Calculated properties

amorphous Ga2O3, Ga atom (bonded to 4 O; 3.37 Å from the defect) at an O vacancy (charge 0; the missing O was bonded to 3 Ga; nearest metals Ga at 1.4 Å, Ga at 1.7 Å, Ga at 2.5 Å, Ga at 3.3 Å and Ga at 3.4 Å) by r2SCAN meta-GGA (remark: such values missed their lab check; a learned potential made the glass) => quadrupole coupling C_Q of ⁷¹Ga 20.4 MHz, field-gradient asymmetry η 0.86
fluorine-passivated Si0.5Ge0.5(100)-2×1 surface with a single F bonded to every dimer atom, etch step H(g) → H (on the site's neighbour Si), with the surface's Si-Si parted (the first reaction of H• near the Si-Si back bond of (*Ge)(*GeF)(*Si)SiF), near the site: one Si that starts bonded to Si at 2.35, Si at 2.36, Si at 2.37 and Ge at 2.40 Å, 1.22 nm² cell by r2SCAN+rVV10 (remark: one random arrangement of the alloy) => zero-point correction to the reaction energy (from the separated reactants to the product) 0.18 eV
diamond-cubic Ge (space group Fd-3m), interstitial H, at the measured lattice, charge 0, spin 1/2, about D3d symmetry, nucleus: Ge with 4 Ge at 2.44 to 2.45 Å, 7.66 Å from the atom with the most spin, mean of 6 alike by HSE06 hybrid DFT (remark: this charge is never the stable one; probably depends on the cell's size) => net spin on the atom (in its Voronoi cell) 0.007 electrons, net s spin on the atom (in its PAW sphere) 0.002 electrons, net p spin on the atom (in its PAW sphere) 0.002 electrons
(111) face of bare nickel, ordered monolayer of the phosphonic acid C8H19O3P (R-PO(OH)2 → RPO3* + H2, R = octyl), coverage 3.21 molecules nm⁻², 1 per surface cell by rev-vdW-DF2 (remark: this kind of calculation missed its lab check) => monolayer thickness (from the uncoated surface's top atom to the molecules', not counting H) 8.5 Å
AlCTi2 (space group P63/mmc, No. 194), interstitial fluorine diffusion, slowest axis ∥ [001] by r2SCAN+rVV10 + harmonic transition-state theory on rescaled r2SCAN geometries and vibrations (remark: not checked against measurements; one saddle of the network is mostly a move of host atoms, with an assumed prefactor) => log10 of the diffusivity in m²/s (100 °C) -76.3, log10 of the diffusivity in m²/s (400 °C) -44.7, log10 of the diffusivity in m²/s (800 °C) -30.0, activation energy of diffusion (Arrhenius slope at 400 °C) 5.24 eV, log10 of the diffusion prefactor D0 in m²/s (400 °C) -5.4
wz-AlN:In,La with 16.7% In and 16.7% La as percentages of all cation sites, stress-free, Al32In8La8N48 SQS supercell, one configuration by r2SCAN+rVV10 (remark: not checked against measurements) => lattice constant a 3.312 Å, lattice constant c 5.303 Å
the reaction SiCl2OCH3* → SiClOCH3* + Cl* on Si-terminated HfSi(210) (axes b < c < a) by harmonic transition-state theory on rev-vdW-DF2 (remark: this method missed its lab check on barriers) => log10 of the forward rate constant in s⁻¹ (200 °C) 12.4, log10 of the forward rate constant in s⁻¹ (300 °C) 12.5, log10 of the forward rate constant in s⁻¹ (400 °C) 12.5, log10 of the backward rate constant in s⁻¹ (300 °C, per site at unit coverages) 10.4
clean (111) surface of aluminum, band of the bend of CH bonded to two C and Ru (the 6th highest in wavenumber of 6 such; 3 modes per cell) at the reacting site after the step RuCp2 → Ru(C5H5)* + C5H5*, A_cell = 1.1 nm² by r2SCAN+rVV10 (remark: such values missed their lab check in r2SCAN+rVV10; the product may have lower forms) => harmonic wavenumber (intensity-weighted mean) 795 cm-1, harmonic wavenumber with D in place of H 602 cm-1
0.25 ML O(fcc)/Pt(111)-(2×2), surface O atom (bonded to Pt, and to C of the adsorbate; 0.9 Å above the adsorbate-free surface's top heavy atom) beside reacted pyridine (split into C5H4N (on O and Pt) and H (on Pt)), coverage 0.94 × 10¹⁴ cm⁻² by r2SCAN on r2SCAN+rVV10 geometries (remark: other products may be lower) => Bader charge of O (ground state) -1.08 e, Bader charge of O (with the core hole, counting its charge) -0.70 e
C interstitial at the asymmetric Σ27 (1 -4 1)/(-11 -4 5) grain boundary in fcc Ir (35.4° misorientation), site at rank 76 of 148 in descending stability according to a machine-learned interatomic potential, solute atoms per area 1.06 nm⁻² by LAK + Landauer transport (remark: the same calculation in r2SCAN missed its lab check on pure metals' clean boundaries; the solute changed the boundary's structure) => specific resistance added to the clean boundary's 0.056 fΩ m², specific resistance 0.705 fΩ m², mean electron reflection probability (incident from the (1 -4 1) grain) 58.9 %, mean electron reflection probability (incident from the (-11 -4 5) grain) 58.2 %, Landauer conductance per area 0.8302 ×10¹⁵ S/m²
amorphous multicomponent oxide with In, Ga and Zn cations in a mole ratio of 1:4:1, Ga atom (bonded to 4 O; 2.77 Å from the defect) at an O vacancy holding two H (charge +2; as one H on metal and a hydroxyl; the missing O was bonded to 2 Ga and 1 Zn; nearest metals Ga at 1.8 Å, Ga at 1.9 Å, Zn at 2.6 Å, Ga at 2.9 Å and Ga at 3.7 Å) by LAK on r2SCAN geometries (remark: such values missed their lab check; a learned potential made the glass) => quadrupole coupling C_Q of ⁷¹Ga -18.2 MHz
the transition state of the gas-phase protolysis Pt(MeCp)(CH3)3 + CH3CH2OH → Pt(CH3CH2O)(MeCp)(CH3)2 + CH4, singlet path by ωB97X-D3(BJ) => H-C distance (forming bond) 1.35 Å, H-C Mayer bond order (forming bond) 0.54
amorphous InGaZnO4 of low density (4.75 g/cm³), Zn atom (neighbours O at 1.93, 1.96, 2.08 and 2.14 Å; nearest metal In at 3.08 Å; 1.91 Å from the defect) at an O vacancy (charge +2; the missing O was bonded to 1 In, 1 Ga and 2 Zn; nearest metals Zn at 1.9 Å, Ga at 2.2 Å, In at 2.6 Å, Zn at 2.7 Å and Zn at 3.0 Å) by r2SCAN ΔSCF (remark: not checked against measurements; a learned potential made the glass; includes a lasting rearrangement of the glass; without the cell's charged background, about 0.2 eV higher per unit of positive charge) => core-level Zn 2p binding-energy shift (relative to its element's mean in the defect-free film) 0.03 eV
amorphous InZnO_x (In/Zn = 1/2), Zn atom (bonded to 4 O; 2.94 Å from the defect) at interstitial H (charge -1; as H on metal; nearest metals Zn at 1.7 Å, Zn at 1.7 Å, Zn at 2.6 Å, Zn at 2.7 Å and Zn at 2.9 Å) by LAK on r2SCAN geometries (remark: such values missed their lab check; a learned potential made the glass; usually not the lowest form at this charge; includes a lasting rearrangement of the glass) => quadrupole coupling C_Q of ⁶⁷Zn -18.7 MHz
gaseous Hf(NMe2)3(SMe), name: tris(dimethylamido)(methanethiolato)hafnium by binary-encounter-Bethe (BEB) theory on G0W0 levels//ωB97X-D3(BJ) (remark: not checked against measurements) => total electron-impact ionization cross section at 10 eV 1.41 Å², total electron-impact ionization cross section at 12 eV 3.51 Å², total electron-impact ionization cross section at 15 eV 7.63 Å², total electron-impact ionization cross section at 20 eV 16.3 Å², total electron-impact ionization cross section at 30 eV 28.2 Å², total electron-impact ionization cross section at 50 eV 37.4 Å²
Al(CH3CH(CH2)CH3)3 adsorbed on Al/Ni-terminated NiAl(110) precovered with 1.2 iPr-amd per nm², 1.64 nm² cell, iPr-amd: N,N'-diisopropylacetamidinate by rev-vdW-DF2 (remark: it may split as it lands) => net Bader charge on the adsorbate -0.05 e, work function change on adsorption 0.10 eV, highest harmonic wavenumber of the adsorbate 3003 cm-1
zincblende InP, phosphorus-on-indium antisite, charge 0, C3v symmetry, local vibrational mode: the 5th highest of 6, mostly of atoms other than the defect's P, in a phonon gap by r2SCAN meta-GGA => share of the mode's kinetic energy (on a P 2.26 Å from the defect's P, the highest in share of 3 such) 0.41, share of the mode's kinetic energy (on a P 2.26 Å from the defect's P, the 2nd highest in share of 3 such) 0.19, share of the mode's kinetic energy (on a P 2.26 Å from the defect's P, the 3rd highest in share of 3 such) 0.12, share of the mode's kinetic energy (on a nearby P) 0.09
Si on Hf's site near the interface of monoclinic HfO2(001) on amorphous SiO2, 3.9 Å into the monoclinic HfO2 from interface 1, at a site bonded to 7 O by HSE06 hybrid DFT (remark: one site in one model; shallow levels aren't counted; includes a wider rearrangement of the stack) => stable charge with the Fermi level at the VBM of monoclinic HfO2 2 e, stable charge with the Fermi level at the CBM of monoclinic HfO2 -2 e
amorphous InZnO_x (In/Zn = 1/3), O atom (neighbours Zn at 1.90 Å (which has 3 O), Zn at 2.01 Å (4 O), Zn at 2.02 Å (4 O), Zn at 2.04 Å (4 O); 2.41 Å from the defect) at an O vacancy (charge +2; the missing O was bonded to 4 Zn; nearest metals Zn at 1.9 Å, Zn at 2.1 Å, Zn at 2.4 Å, Zn at 2.9 Å and Zn at 2.9 Å), 1 eV broadening applied, energy calibrant: measured ZnO peak by LAK with a full core hole on r2SCAN geometries (remark: such values missed their lab check; a learned potential made the glass) => onset of the O K-edge absorption (where the cross-section reaches 0.25 Mb) 531.80 eV, centroid of the O K-edge absorption (over 528 to 548 eV) 538.58 eV, peak energy of the O K-edge absorption (1st of 4 peaks) 534.6 eV, peak energy of the O K-edge absorption (2nd of 4 peaks) 539.8 eV, peak energy of the O K-edge absorption (3rd of 4 peaks) 542.7 eV, peak energy of the O K-edge absorption (4th of 4 peaks) 547.0 eV
Ga on As's site near the interface of HfO2 on GaAs(110), 5.2 Å into the GaAs from interface 1, the upper (110) face of GaAs against HfO2, at a site bonded to 4 Ga by r2SCAN meta-GGA (remark: one site in one model; the same calculation in HSE06 missed its lab check) => effective correlation energy U (charge 0) 0.26 eV, effective correlation energy U (charge -1) 0.28 eV
homogeneous gas-phase protolytic reaction between SiHF3 and H2 producing SiH2F2 and HF by ωB97M-V//ωB97X-D3(BJ) => Eckart tunneling factor at the highest transition state (100 °C) 2.2, Eckart tunneling factor at the highest transition state (200 °C) 1.6, Eckart tunneling factor at the highest transition state (300 °C) 1.4, Eckart tunneling factor at the highest transition state (400 °C) 1.3
an O vacancy near the interface of SiO2 on the polar faces of Al0.25Ga0.75N, 5.9 Å into the amorphous SiO2 from interface 1, the metal face, (0001), of Al0.25Ga0.75N against SiO2, total charge 0, reaction: among the atoms of Si-Si + a free H atom, a step that forms Si-H by r2SCAN+rVV10 (remark: one path at one site in one model; a more direct path may be much lower; the start was held apart, and is no minimum; a doubtful saddle; no saddle lies above both ends; not checked against measurements) => forward barrier 0.00 eV
clean Si(100) (p(2×2), buckled dimers), one impact of a neutral 50 eV Ar atom, 30° from the surface normal, b = 0.69 Å from Si (at the top) and b = 1.27 Å from Si (1.4 Å below top), T_slab = 0 K, depth below the uppermost host atom, negative above by r2SCAN molecular dynamics (remark: one trajectory, not a mean) => distance from the projectile to its nearest atom (at 24.8 fs) 1.83 Å, distance from the projectile to its nearest atom (at 32.3 fs) 2.31 Å, distance from the projectile to its nearest atom (at 94.3 fs) 2.32 Å, distance from the projectile to its nearest atom (at 229.3 fs) 2.86 Å, distance from the projectile to its nearest atom (at 376.3 fs) 2.79 Å, distance from the projectile to its nearest atom (at 520.3 fs) 3.93 Å
gas-phase reaction GaMe2(NiPr2) → GaHMe2 + iPrN=CMe2 by transition-state theory on ωB97M-V//PBE0-D3(BJ) (remark: not checked against measurements) => log10 of the high-pressure rate constant in s⁻¹ (200 °C) -2.2, log10 of the high-pressure rate constant in s⁻¹ (300 °C) 0.5, log10 of the high-pressure rate constant in s⁻¹ (400 °C) 2.5
C (space group Fd-3m), Ge on C's site next to O on C's site, charge -1, spin 1/2, about C1 symmetry, nucleus: C with 4 C at 1.48 to 1.56 Å, 1.48 Å from the atom with the most spin by PBEsol on HSE06 geometries => isotropic ¹³C hyperfine coupling a -17.1 MHz, axial ¹³C hyperfine coupling b (A∥ = a + 2b) 1.58 MHz, net spin on the atom (in its Voronoi cell) 0.010 electrons
MgZn7Se8 (space group F-43m), Re on Mg's site, an ordered alloy by G₀W₀@r2SCAN + r2SCAN relaxation energies (remark: spin-orbit coupling matters here, and is left out; less sure for a partly filled d or f shell; the host's gap may be too narrow; not converged with the cell's size; not checked against measurements) => transition level above valence band (+2/+1) 0.92 eV
zinc-blende ZnS(110) with as many H2S as top-layer Zn, one in three dissociated to SH and H, N atom (in NH4, which has no bond to the surface; bonded to 4 H; donating 3 H bonds to S) of reacted NH3 (turned into NH4 (with H from the slab, with no bond to the surface)), coverage 0.82 × 10¹⁴ cm⁻² by HSE06 ΔSCF on r2SCAN+rVV10 geometries (remark: its lab check passed, but had no case like this; the surface is metastable, as it has a lower form; other products may be lower) => core-level N 1s binding energy (from the vacuum level of the adsorbate-free surface, calibrated to one measured line) 407.21 eV
pristine (-111) facet of m-ZrO2, C atom (bonded to 3 H and C; 1.8 Å above the adsorbate-free surface's top heavy atom) of intact adsorbed GaEt3, coverage 0.75 × 10¹⁴ cm⁻² by r2SCAN ΔSCF on r2SCAN+rVV10 geometries (remark: its lab check passed, but had no case like this) => core-level C 1s binding energy (from the vacuum level of the adsorbate-free surface, calibrated to one measured line) 289.62 eV
the reaction NiCp(NO)* → Ni(cyclo[CCHCHCHCH])(NO)* + H* on Ni/Si-terminated NiSi(111) precovered with 5.2 Cl per nm², 1.16 nm² cell by harmonic transition-state theory on RPBE//rev-vdW-DF2 (remark: the barrier may be too high, as the path starts above the reactants' lowest state; the layer rearranges into a higher form than its reference, and a lower one may exist; the search may have missed a lower arrangement of the layer; may be too fast, as any rise to the separated fragments isn't counted) => log10 of the reaction probability per collision from the gas (300 °C, if the layer doesn't block it) -28.6
α-cristobalite SiO2(101) with 4.9 single silanols per nm², band of the Si-O stretch of OH bonded to Si (mixed with the bend of OH bonded to Si; motion of the slab's own bonds; one mode per cell) at the reacting site before the step Hf-O-H* + Hf(NMe2)4 → Hf-O-Hf(NMe2)3* + HNMe2 (earlier: HfCl4 binds at O-H and loses Cl as HCl, then H2O replaces the grafted group's Cl with OH, releasing HCl (three times)), 1.6 nm² cell by GGA-PBEsol (remark: not checked against measurements) => infrared intensity (per cell, field normal to the surface) 35 km/mol
Zr (space group P63/mmc, No. 194), interstitial lithium diffusion by r2SCAN meta-GGA (remark: not checked against measurements; activation energies built on it missed their lab check) => migration barrier (along [001]) 0.19 eV, migration barrier (in all three dimensions) 0.39 eV
elementary step BH2OC(CH3)(CHC(CH3)(O))* → BHOC(CH3)(CHC(CH3)(O))* + H* over the Co(0001) slab by harmonic transition-state theory on optB88-vdW//rev-vdW-DF2 (remark: the same calculation in rev-vdW-DF2 missed its lab check on barriers; a lower, chelated state may have been missed) => log10 of the forward rate constant in s⁻¹ (200 °C) 12.1, log10 of the forward rate constant in s⁻¹ (300 °C) 12.4, log10 of the forward rate constant in s⁻¹ (400 °C) 12.6